Task: estimate the r²SCAN result for an O atom (bonded to 1 In and 2 Zn; 3.81 Å from the defect) at interstitial H (charge -1; as a hydroxyl; nearest metals Zn at 2.4 Å, Ga at 2.4 Å, Ga at 2.5 Å, In at 2.7 Å and Zn at 2.7 Å) in amorphous InGaZnO4 generated with a cooling rate of 270 K/ps (remark: such values missed their lab check; a learned potential made the glass; the structure isn't a minimum in HSE06; it may ionize in a larger cell; metals trap two of the electrons, and in HSE06 such forms are almost never as stable as charge +1; the sign means little, as η is near 1).
Answer: ¹⁷O C_Q -4.40 MHz and quadrupole asymmetry parameter η 0.90